Simulation summary

compound	space group	case	functional	remark	result	measured
InIr2Y	P63/mmc	uniaxial strain ∥ [1-100]: +4.5%	r2SCAN meta-GGA	-	atomic volume 20.0 A^3/atom	-
MnP-type palladium monosilicide	-	-	SCAN	-	theoretical band gap E_g 0.00 eV	band gap = 0 eV (B31, a metal, no gap)
WC-type NbN	P-6m2	+4.5% shear strain between [11-20] and [1-100]	r2SCAN meta-GGA	-	theoretical band gap E_g 0.00 eV	unstrained NbN (δ, cubic, Fm-3m): band gap = 0 eV (a metal, no gap)
AsSe5Zr4	C2/m	+2.4% biaxial strain parallel to (001), zero out-of-plane strain	r2SCAN meta-GGA	-	theoretical band gap E_g 0.00 eV	-
BaLa2N2O2Sr	R3m	R3m-type order, 20% pairs of dissimilar atoms	r2SCAN meta-GGA	-	atomic volume 19.0 A^3/atom	-
C2H4S2	Pna21	+0.75% shear strain between [010] and [100]	rVV10	doubtful: the cell may not be fully relaxed	theoretical lowest direct band-gap energy E_dir 1.998 eV	-
Co5Fe7MnNi	P4mm	-	PET-OMat-S (machine-learned potential)	-	G_Hill 62.89 GPa; E_VRH 168.7 GPa; C11 213.2 GPa; C12 160.4 GPa; C13 160.3 GPa; C33 202.6 GPa	-
Hf2Ni3Si4	P-3m1	at the lattice parameters of Ti2Ni3Si4	OFR2	-	theoretical band gap E_g 0.00 eV	-
CoV	Pm-3m	uniaxial strain ∥ [110]: +0.5%	GGA-PBEsol	-	electronic density of states near the Fermi level (within about 0.2 eV) 1.083 states/eV per atom; average Fermi velocity 2.566 10⁵ m/s; spin polarisation in the vicinity of the Fermi level 67.44 %; largest local magnetic moment (spin contribution) 1.178 μB; magneto-crystalline anisotropy energy per atom (positive values indicate an easy axis) 0.001 meV atom⁻¹; K_MCA (> 0 for an easy axis) 0.007 MJ/m³	-
C7H11NO5	P-1	uniaxial strain ∥ [010]: -1%	HSE06+D3(BJ)	-	theoretical band gap E_g 3.89 eV	-
Ge2SSe	Pmn21	-	DFT-LDA	doubtful: it relaxed to a cell whose proportions differ from the given one's by over 8%	atomic volume 20.1 A^3/atom	-
Ca2O6Sc3	C2/m	-	GGA-PBEsol	-	atomic volume 12.6 A^3/atom	-
AgAuPdSn	Ama2	-	GGA-PBEsol	doubtful: two programs disagree under PBEsol	193 nm refractive index 1.385	-
Al4Ni3Rh	P4/mmm	-	r2SCAN meta-GGA	-	atomic volume 12.2 A^3/atom	-
AgH4C2N3Se2	P21/c	-	rVV10	-	average distance from the Se site to the atoms in its nearest-neighbour shell 1.873 Å	-
Au2CsP	I41/amd	-	SOGGA11	-	average electron effective mass 0.47 m0	-